{"formula": "zincblende boron nitride", "case": "defect pair of a C atom occupying a N lattice site and a N-site vacancy, charge -1, spin 1/2, about Cs symmetry, nucleus: B with 3 N at 1.53 to 1.64 Å, 2.62 Å from the atom with the most spin, mean of 2 alike", "xc": "DD-PBE0 on HSE06 geometries", "¹¹B isotropic HFCC [MHz]": 109, "¹¹B anisotropic hyperfine constant b (A∥ = a + 2b) [MHz]": 12.2, "C_Q(¹¹B) [MHz]": -0.69, "site spin magnetisation (Voronoi-cell integration) [electrons]": 0.165}